First-principles data

Calculations on hexagonal ScNiZn₄ (space group P-6m2, #187) (on the lattice of YNiZn4) with HSE12s yield a density of states within about 0.2 eV of the Fermi energy of 0.416 states/eV per atom.

Calculations on tetragonal Mo₂Ag₂Cu (space group I4mm, #107) (+2.4% uniaxial strain along [001]) with vdW-DF-cx yield a density of states within about 0.2 eV of the Fermi energy of 0.702 states/eV per atom, a strain energy Es of 3.879 meV per atom and a σ (uniaxial, tension positive) of 3.143 GPa.

With HSE06, we obtain for hexagonal Mn₃Pb (space group P6₃/mmc, #194) a density of states within about 0.2 eV of the Fermi energy of 0.460 states/eV per atom, a spin polarization P close to the Fermi level of -48.25 % and a maximum local spin moment of 4.366 μ_B.

With HISS, we obtain for Y3Ni2CuAl3 (space group P-62m) a density of states within about 0.2 eV of the Fermi energy of 0.488 states/eV per atom.